Computed values

Within r²SCAN, the (100) surface of InGaS2 (C2/c) (11.7 Å film) is found to have a mean distance to the closest neighbouring atom of 2.431 Å, a distance between the top and bottom atomic planes of the slab of 9.866 Å and a closest atom–atom distance of 2.281 Å.
hexagonal SrPtAs(11-20) (P-6m2, #187) (4.3 Å thick film) was studied in r²SCAN, where its mean distance to the closest neighbouring atom equals 2.609 Å, its distance between the top and bottom atomic planes of the slab equals 3.011 Å and its closest atom–atom distance equals 2.385 Å.
Within r²SCAN, half-Heusler TiIrAs(110) (F-43m, #216) (6.2 Å thick film) is found to have a mean distance to the closest neighbouring atom of 2.489 Å, a distance between the top and bottom atomic planes of the slab of 4.382 Å and a closest atom–atom distance of 2.434 Å.
The (001) surface of Zr6NbRh5 (Immm) (6.9 Å film) was studied in r²SCAN, where its mean distance to the closest neighbouring atom equals 2.779 Å, its distance between the top and bottom atomic planes of the slab equals 4.682 Å and its closest atom–atom distance equals 2.679 Å.
The (10-11) surface of CoPd (R-3m) (9.1 Å film) was studied in GGA-PBEsol, where its mean distance to the closest neighbouring atom equals 2.467 Å, its distance between the top and bottom atomic planes of the slab equals 8.537 Å and its closest atom–atom distance equals 2.389 Å.
Within r²SCAN, hexagonal Sc2PdGa3(10-10) (P63/mmc, #194) (13.7 Å thick film) is found to have a mean distance to the closest neighbouring atom of 2.725 Å, a distance between the top and bottom atomic planes of the slab of 12.62 Å and a closest atom–atom distance of 2.498 Å.
The (100) surface of RhCo2Pt (I-4m2) (3.7 Å film) was studied in r²SCAN, where its mean distance to the closest neighbouring atom equals 2.468 Å, its distance between the top and bottom atomic planes of the slab equals 1.939 Å and its closest atom–atom distance equals 2.425 Å.
The (110) surface of Ti3MnPd4 (P4/mmm) (6.5 Å film) was studied in GGA-PBEsol, where its mean distance to the closest neighbouring atom equals 2.549 Å, its distance between the top and bottom atomic planes of the slab equals 4.474 Å and its closest atom–atom distance equals 2.474 Å.
Within GGA-PBEsol, a (111) film of ThPb3 (about 11 Å thick, with In for the outermost Pb) is found to have a mean distance to the closest neighbouring atom of 3.259 Å, a thickness d from the bottommost to the topmost atom of 8.426 Å and a dNN between a substituted site and the rest of the film of 3.413 Å.
Within HSE, monoclinic YAl3O6(001) (C2/c, #15) (10.2 Å thick film) is found to have a mean distance to the closest neighbouring atom of 1.814 Å, a distance between the top and bottom atomic planes of the slab of 8.884 Å and a closest atom–atom distance of 1.737 Å.
tetragonal ScZrRuCo(110) (P4mm, #99) (6.7 Å thick film) was studied in GGA-PBEsol, where its mean distance to the closest neighbouring atom equals 2.650 Å, its distance between the top and bottom atomic planes of the slab equals 4.541 Å and its closest atom–atom distance equals 2.516 Å.
monoclinic SrGeSe3(001) (C2/m, #12) (14.1 Å thick film) was studied in r²SCAN, where its mean distance to the closest neighbouring atom equals 2.496 Å, its distance between the top and bottom atomic planes of the slab equals 12.28 Å and its closest atom–atom distance equals 2.288 Å.
Within HSE, orthorhombic Ag2ClBr(010) (Fmm2, #42) (17.7 Å thick film) is found to have a mean distance to the closest neighbouring atom of 2.606 Å, a distance between the top and bottom atomic planes of the slab of 16.84 Å and a closest atom–atom distance of 2.552 Å.
The (11-20) surface of CrB2 (R-3m) (5.8 Å film) was studied in GGA-PBEsol, where its mean distance to the closest neighbouring atom equals 1.811 Å, its distance between the top and bottom atomic planes of the slab equals 4.525 Å and its closest atom–atom distance equals 1.632 Å.
The (10-10) surface of Pd2Cu7 (P-31m) (7.8 Å film) was studied in r²SCAN, where its mean distance to the closest neighbouring atom equals 2.471 Å, its distance between the top and bottom atomic planes of the slab equals 6.711 Å and its closest atom–atom distance equals 2.424 Å.
Within HSE, orthorhombic Cd2HgTe3(010) (Imm2, #44) (13.8 Å thick film) is found to have a mean distance to the closest neighbouring atom of 2.798 Å, a distance between the top and bottom atomic planes of the slab of 12.06 Å and a closest atom–atom distance of 2.778 Å.
The (11-20) surface of SrPdP (P63/mmc) (10.2 Å film) was studied in r²SCAN, where its mean distance to the closest neighbouring atom equals 2.607 Å, its distance between the top and bottom atomic planes of the slab equals 8.284 Å and its closest atom–atom distance equals 2.294 Å.
monoclinic CoNi2Al4(100) (C2/m, #12) (8.7 Å thick film) was studied in r²SCAN, where its mean distance to the closest neighbouring atom equals 2.396 Å, its distance between the top and bottom atomic planes of the slab equals 7.755 Å and its closest atom–atom distance equals 2.367 Å.
Within GGA-PBEsol, a (010) thin film of Mn5Fe (roughly 11 Å in thickness, outermost Mn sites occupied by Cr) (remark: doubtful) is found to have a mean distance to the closest neighbouring atom of 2.401 Å, a thickness d from the bottommost to the topmost atom of 8.895 Å and a dNN between a substituted site and the rest of the film of 2.521 Å.
orthorhombic Ba2ZnAl2(010) (Immm, #71) (6.8 Å thick film) was studied in GGA-PBEsol, where its mean distance to the closest neighbouring atom equals 2.826 Å, its distance between the top and bottom atomic planes of the slab equals 5.178 Å and its closest atom–atom distance equals 2.544 Å.
Within r²SCAN, trigonal SrYAu2Zn2(11-20) (P-3m1, #164) (6.8 Å thick film) is found to have a mean distance to the closest neighbouring atom of 2.756 Å, a distance between the top and bottom atomic planes of the slab of 4.747 Å and a closest atom–atom distance of 2.565 Å.
rhombohedral LuCuO2(11-20) (R-3m, #166) (3.4 Å thick film) was studied in HSE, where its mean distance to the closest neighbouring atom equals 1.878 Å, its distance between the top and bottom atomic planes of the slab equals 1.948 Å and its closest atom–atom distance equals 1.812 Å.
The (11-20) surface of Mg4IrPtSi2 (P-6m2) (10.5 Å film) was studied in r²SCAN, where its mean distance to the closest neighbouring atom equals 2.568 Å, its distance between the top and bottom atomic planes of the slab equals 8.903 Å and its closest atom–atom distance equals 2.291 Å.
Within r²SCAN, monoclinic Pd3Ni2(001) (C2/c, #15) (8.6 Å thick film) is found to have a mean distance to the closest neighbouring atom of 2.580 Å, a distance between the top and bottom atomic planes of the slab of 6.667 Å and a closest atom–atom distance of 2.554 Å.
rhombohedral BaMg2Au(11-20) (R3m, #160) (7.2 Å thick film) was studied in r²SCAN, where its mean distance to the closest neighbouring atom equals 2.892 Å, its distance between the top and bottom atomic planes of the slab equals 6.022 Å and its closest atom–atom distance equals 2.694 Å.
Within r²SCAN, orthorhombic VRh(100) (Cmmm, #65) (17.3 Å thick film) is found to have a mean distance to the closest neighbouring atom of 2.451 Å, a distance between the top and bottom atomic planes of the slab of 16.49 Å and a closest atom–atom distance of 2.231 Å.
δ-PtBi2(001) (10.4 Å thick film) was studied in r²SCAN, where its mean distance to the closest neighbouring atom equals 2.702 Å, its distance between the top and bottom atomic planes of the slab equals 8.409 Å and its closest atom–atom distance equals 2.643 Å.
tetragonal Sn4PSe3(100) (I4/mmm, #139) (11.6 Å thick film) was studied in r²SCAN, where its mean distance to the closest neighbouring atom equals 2.726 Å, its distance between the top and bottom atomic planes of the slab equals 8.851 Å and its closest atom–atom distance equals 2.605 Å.
Within HSE, tetragonal GaAl4As2Sb3(100) (I-4m2, #119) (8.4 Å thick film) is found to have a mean distance to the closest neighbouring atom of 2.546 Å, a distance between the top and bottom atomic planes of the slab of 7.303 Å and a closest atom–atom distance of 2.431 Å.
Within GGA-PBEsol, a (010) film of Cr2B (about 7 Å thick, with Fe for the outermost Cr) is found to have a mean distance to the closest neighbouring atom of 2.065 Å, a thickness d from the bottommost to the topmost atom of 6.210 Å and a dNN between a substituted site and the rest of the film of 2.132 Å.
Within GGA-PBEsol, a (11-20) thin film of Pt2NiAg (roughly 8 Å in thickness, outermost Ag sites occupied by Au) is found to have a mean distance to the closest neighbouring atom of 2.563 Å, a thickness d from the bottommost to the topmost atom of 7.048 Å and a dNN between a substituted site and the rest of the film of 2.719 Å.
Within HSE, orthorhombic ZnTiO3(110) (Cmc21, #36) (11.8 Å thick film) is found to have a mean distance to the closest neighbouring atom of 1.845 Å, a distance between the top and bottom atomic planes of the slab of 12.04 Å and a closest atom–atom distance of 1.741 Å.